{"formula": "Nb3CN2", "sg": "I4/mmm", "xc": "DFT (r2SCAN)", "density [g/cm³]": 8.043, "mean nearest-neighbour distance [Å]": 2.163, "unit-cell parameter a [Å]": 3.138, "unit-cell parameter c [Å]": 13.36, "average Nb-site bond length (6 nearest neighbors) [Å]": 2.225}
{"formula": "MgCdHg2S4", "sg": "I-42m, No. 121", "xc": "DFT (r2SCAN)", "density [g/cm³]": 5.539, "mean nearest-neighbour distance [Å]": 2.492, "unit-cell parameter a [Å]": 5.865, "unit-cell parameter c [Å]": 11.61, "average S-site bond length (4 nearest neighbors) [Å]": 2.532}